PET-OMat-S (machine-learned potential) predicts that ordered Ge0.75Si0.25 in P-4m2, No. 115 (under +3% shear between [100] and [001]) has an energy relative to the unstrained cell of 3.957 meV/atom and a shear stress of 1.799 GPa.
rigid-ion Morse (force field) predicts that Sr2TiSnO6 in I4/m (+2.4% biaxial strain in the (001) plane) (remark: doubtful) has an energy relative to the unstrained cell of 11.98 meV/atom and a mean in-plane stress, positive in tension of 5.996 GPa.
MEAM (force field) predicts that rock salt TiC in Fm-3m, No. 225 ((001) biaxial strain, ε = +0.75%) has an energy relative to the unstrained cell of 2.152 meV/atom and a mean in-plane stress, positive in tension of 4.207 GPa.
DFT (PBE) gives ordered Ge0.25Si0.75O2 in P3, No. 143 ((10-10) biaxial strain, ε = +2%) (remark: doubtful) an energy relative to the unstrained cell of 6.373 meV/atom.
PET-OMat-S (machine-learned potential) gives ordered Ba1.5Sr0.5Bi in Immm, No. 71 ((010) biaxial strain, ε = -0.75%) an energy relative to the unstrained cell of 0.698 meV/atom and a mean in-plane stress, positive in tension of -0.334 GPa.
CHGNet 0.3.0 (machine-learned potential) predicts that a sheet of Hf2Zr2Se4Te3S (+2% uniaxial strain along a shortest lattice vector) has an energy relative to the unstrained cell of 0.862 meV/atom and a uniaxial stress, positive in tension of 0.338 N/m.
PET-OMat-S (machine-learned potential) gives ordered Zr0.5Ti0.5O2 in I-4m2, No. 119 ((001) biaxial strain, ε = +3%) an energy relative to the unstrained cell of 18.80 meV/atom and a mean in-plane stress, positive in tension of 7.571 GPa.
SevenNet-l3i5 (machine-learned potential) predicts that Ni6PtFe in P4/mmm, No. 123 ((110) biaxial strain, ε = -1%) has an energy relative to the unstrained cell of 2.606 meV/atom and a mean in-plane stress, positive in tension of -3.662 GPa.
DFT (PBEsol) gives a sheet of WS2 (+1.2% biaxial strain in its plane) an energy relative to the unstrained cell of 4.189 meV/atom and a mean in-plane stress, positive in tension of 2.144 N/m.
rigid-ion Morse (force field) gives diopside (MgCaSi2O6) in C2/c, No. 15 ((001) biaxial strain, ε = -2%) an energy relative to the unstrained cell of 5.847 meV/atom and a mean in-plane stress, positive in tension of -4.411 GPa.
CHGNet 0.3.0 (machine-learned potential) gives In2PSb in R3m (+0.75% uniaxial strain along [0001]) an energy relative to the unstrained cell of 0.162 meV/atom and a uniaxial stress, positive in tension of 0.225 GPa.
DFT (PBEsol) predicts that ZrPtSi in Pnma (-1.5% biaxial strain in the (001) plane) has an energy relative to the unstrained cell of 8.613 meV/atom and a mean in-plane stress, positive in tension of -5.795 GPa.
DFT (PBEsol) gives In5P3Sb2 in Cm (+2.4% biaxial strain in the (001) plane) an energy relative to the unstrained cell of 8.715 meV/atom and a mean in-plane stress, positive in tension of 1.987 GPa.
PET-OMat-S (machine-learned potential) gives C15 Ir2Sr (-1.2% [111] uniaxial strain) an energy relative to the unstrained cell of 1.110 meV/atom and a uniaxial stress, positive in tension of -1.517 GPa.
DFT (PBEsol) predicts that PbSnSeTe in P4/mmm (+1% uniaxial strain along [110]) has an energy relative to the unstrained cell of 1.124 meV/atom and a uniaxial stress, positive in tension of 1.248 GPa.
DFT-LDA predicts that LaSc2S4I in P4/mmm (-3% uniaxial strain along [100]) has an energy relative to the unstrained cell of 3.735 meV/atom and a uniaxial stress, positive in tension of -1.282 GPa.
PET-OMAD-S (machine-learned potential) predicts that NbTaC in P3m1, No. 156 (-1.5% [0001] uniaxial strain) has an energy relative to the unstrained cell of 3.026 meV/atom and a uniaxial stress, positive in tension of -4.710 GPa.
GFN1-xTB (tight binding) gives ordered Si0.5Ge0.5 in P-3m1, No. 164 ((0001) biaxial strain, ε = -2.4%) an energy relative to the unstrained cell of 14.80 meV/atom and a mean in-plane stress, positive in tension of -4.386 GPa.
revPBE+D3(BJ) gives Sb2S3 in C2/m, No. 12 (-4.5% [100] uniaxial strain) an energy relative to the unstrained cell of 6.997 meV/atom and a uniaxial stress, positive in tension of -2.347 GPa.
PET-OMat-S (machine-learned potential) gives cubic perovskite TiBaO3 ((001) biaxial strain, ε = +1.6%) an energy relative to the unstrained cell of 5.997 meV/atom and a mean in-plane stress, positive in tension of 4.441 GPa.
r2SCAN+rVV10 gives GeBiSb3Te7 in P3m1, No. 156 ((0001) biaxial strain, ε = -0.75%) an energy relative to the unstrained cell of 0.920 meV/atom and a mean in-plane stress, positive in tension of -0.605 GPa.
rev-vdW-DF2 gives ordered W0.5Mo0.5SeTe in P-6m2, No. 187 (-1% [11-20] uniaxial strain) an energy relative to the unstrained cell of 1.132 meV/atom and a uniaxial stress, positive in tension of -1.544 GPa.
r2SCAN meta-GGA gives a two-dimensional crystal of ordered MoTe1.5S0.5 (in-plane ε_xx = ε_yy = +1.2%) an energy relative to the unstrained cell of 3.631 meV/atom and a mean in-plane stress, positive in tension of 1.376 N/m.
DFT (PBE) predicts that YAgO2 in P63/mmc (+3.6% biaxial strain in the (0001) plane) has an energy relative to the unstrained cell of 22.22 meV/atom and a mean in-plane stress, positive in tension of 5.768 GPa.
PET-OMAD-S (machine-learned potential) gives ZrCs2I6 in Fm-3m, No. 225 ((001) biaxial strain, ε = +0.8%) an energy relative to the unstrained cell of 0.269 meV/atom and a mean in-plane stress, positive in tension of 0.123 GPa.
PET-MAD-S 1.6+D3(BJ) (machine-learned potential) predicts that Cd2SeTe in R3m (-1% biaxial strain in the (0001) plane) has an energy relative to the unstrained cell of 1.516 meV/atom and a mean in-plane stress, positive in tension of -0.764 GPa.
PET-OMAD-S (machine-learned potential) predicts that ordered Ge0.25Si0.75 in P-4m2, No. 115 ((100) biaxial strain, ε = +1.2%) has an energy relative to the unstrained cell of 3.165 meV/atom and a mean in-plane stress, positive in tension of 2.039 GPa.
CHGNet 0.3.0 (machine-learned potential) predicts that CoPtOSe in R3m, No. 160 (+1.5% [11-20] uniaxial strain) has an energy relative to the unstrained cell of 0.342 meV/atom and a uniaxial stress, positive in tension of 0.472 GPa.
PET-MAD-S 1.6 (machine-learned potential) gives Zr4GeSb7 in Pm (+1.6% biaxial strain in the (001) plane, other dimensions held) an energy relative to the unstrained cell of 7.289 meV/atom and a mean in-plane stress, positive in tension of 2.986 GPa.
DFT (PBEsol) predicts that a two-dimensional crystal of H2MnO2 (in-plane ε_xx = ε_yy = +2%) (remark: doubtful) has an energy relative to the unstrained cell of 2.926 meV/atom.
PET-MAD-S 1.6 (machine-learned potential) gives Tl2MgZnH6 in Fm-3m (+2.4% biaxial strain in the (110) plane, other dimensions held) an energy relative to the unstrained cell of 4.870 meV/atom and a mean in-plane stress, positive in tension of 2.459 GPa.
DFT (PBE) gives CdNi4Ce in F-43m, No. 216 (+1.5% [001] uniaxial strain) an energy relative to the unstrained cell of 1.030 meV/atom and a uniaxial stress, positive in tension of 1.545 GPa.